Mg2MnAu9 in P4/mmm, #123 by DFT (r2SCAN) => states at Fermi level with spin-orbit coupling 0.33 per eV per atom
SrRuO3 in R-3c, #167 by hybrid DFT (HSE06) => calculated gap of one spin 2.04 eV
Mg5Te4S in P3m1 by r²SCAN+rVV10 => mean Bader basin volume (Mg) 7.4 Å³, mean Bader basin volume (Te) 57.2 Å³, mean Bader basin volume (S) 45.0 Å³
MgNi2In in P6_3/mmc, #194 by DFT (r2SCAN) => absorption of a small sphere in water (400 to 700 nm) 22 μm²/μm³, absorption of a small sphere in water (700 to 1350 nm) 6.4 μm²/μm³
Ba2Ir2As2N in P-1, #2 by DFT (r2SCAN) => unscreened plasma energy of free electrons 3.06 eV, least unscreened plasma energy over polarisations 1.62 eV, lowest plasmon 12.59 eV, sunlight absorbed by an opaque piece 55 %, daylight through a 10 nm film 45 %, width of hyperbolic range 0.00 eV
Ta4Rh5Ir in P-1, #2 by DFT (r2SCAN) => states at the Fermi level per eV per atom of its element (Ta 5d) 0.92, states at the Fermi level per eV per atom of its element (Rh 4d) 0.45, states at the Fermi level per eV per atom of its element (Ir 5d) 0.32
H2Te2S4 in P1 by r²SCAN with spin–orbit coupling => valence spin splitting 66 meV, conduction spin splitting 97 meV, conduction spin splitting coefficient α 0.51 eV Å
Ag8Zn in I4/mmm by DFT (r2SCAN) => colour CIELAB (L*) 98, colour CIELAB (a*) -1, colour CIELAB (b*) 4, colour CIELAB (C*) 4
La2Fe2Al in Cmmm, #65 by DFT (r2SCAN) => electrons per atom (filled shells, Al 3p) 2.2, band centre from the Fermi level (filled shells, Al 3p) -1.63 eV
Mg2PdF8 in C2/m, #12 by DFT (r2SCAN) => hole mass (at 2° from c) 4.9 m_e, hole mass (along b) 5.0 m_e, hole mass (at 2° from the normal to the bc plane) 16 m_e
PdPt3Al4 in R3, #146 by DFT (r2SCAN) => bulk modulus 195 GPa
Sr3Pd3Bi4 in I-43d, #220 by r²SCAN+rVV10 => bulk modulus 56 GPa
Ca3TbTi4O12 in Pm, #6 by hybrid DFT (HSE06) (remark: 4f moments left out) => sizes of the largest moments within atomic spheres (Ti) 0.19 μB
Al2S3 in R-3c, #167 by DFT (r2SCAN) => electron mass (in the ab plane) 0.56 m_e, electron mass (along c) 0.39 m_e
CuRe2O8 in P-1, #2 by r²SCAN+U+rVV10 => nearest neighbours (Re–O) 1.70 Å, nearest neighbours (Cu–O) 1.94 Å
Ca2Pd3Ge2 in C2/m, #12 by DFT (r2SCAN) => field gradient Vzz (Ca) 1.80 ×10²¹ V/m², field gradient's asymmetry (Ca) 0.66, quadrupole coupling size (Ca) 1.78 MHz, highest NQR line (Ca) 0.364 MHz, field gradient Vzz (Ge) -4.26 ×10²¹ V/m², field gradient's asymmetry (Ge) 0.14